F1 Nd3 O4 in R-3m, rhombohedral, temperature: 300 | Boltzmann equation in r²SCAN | orientationally averaged κ<sub>lat</sub> at 300 K from r2SCAN 3.44 W/m·K | smallest principal value of the lattice thermal conductivity tensor at 300 K from the Boltzmann transport equation with r²SCAN 2.66 W/m·K | lattice thermal conductivity anisotropy ratio κ<sub>max</sub>/κ<sub>min</sub> at 300 K (BTE, r2SCAN) 1.44 | r2SCAN average phonon linewidth-to-frequency ratio at 300 K 3.0 % | fractional contribution of intermode tunnelling to κ<sub>ph</sub> at T = 300 K from the phonon Boltzmann equation in r2SCAN 12.21 %
3R-copper aluminum oxide, temperature: 300 | Boltzmann equation in r²SCAN | orientationally averaged κ<sub>lat</sub> at 300 K from r2SCAN 61.3 W/m·K | smallest principal value of the lattice thermal conductivity tensor at 300 K from the Boltzmann transport equation with r²SCAN 55.96 W/m·K | average phonon linewidth-to-frequency ratio at 300 K from the Boltzmann transport equation with r2SCAN 1.72 % | fractional contribution of intermode tunnelling to κ<sub>ph</sub> at T = 300 K from the phonon Boltzmann equation in r2SCAN 0.25 % [measured: thermal conductivity 3.5 W/(m K) (delafossite, 298 K, bulk material)]
ThRu2P2 in P3221, temperature: 300 | Boltzmann equation in r²SCAN | orientationally averaged κ<sub>lat</sub> at 300 K from r2SCAN 5.2 W/m·K | smallest principal value of the lattice thermal conductivity tensor at 300 K from the Boltzmann transport equation with r²SCAN 4.46 W/m·K | lattice thermal conductivity anisotropy ratio κ<sub>max</sub>/κ<sub>min</sub> at 300 K (BTE, r2SCAN) 1.50 | average phonon linewidth-to-frequency ratio at 300 K from the Boltzmann transport equation with r2SCAN 0.80 % | fractional contribution of intermode tunnelling to κ<sub>ph</sub> at T = 300 K from the phonon Boltzmann equation in r2SCAN 3.03 %
In1 Li1 P2 Zn1 in P-4m2, tetragonal, temperature: 300 | Boltzmann equation in r²SCAN | orientationally averaged κ<sub>lat</sub> at 300 K from r2SCAN 8.9 W/m·K | smallest principal value of the lattice thermal conductivity tensor at 300 K from the Boltzmann transport equation with r²SCAN 6.86 W/m·K | lattice thermal conductivity anisotropy ratio κ<sub>max</sub>/κ<sub>min</sub> at 300 K (BTE, r2SCAN) 1.45 | average phonon linewidth-to-frequency ratio at 300 K from the Boltzmann transport equation with r2SCAN 2.15 % | fractional contribution of intermode tunnelling to κ<sub>ph</sub> at T = 300 K from the phonon Boltzmann equation in r2SCAN 1.27 %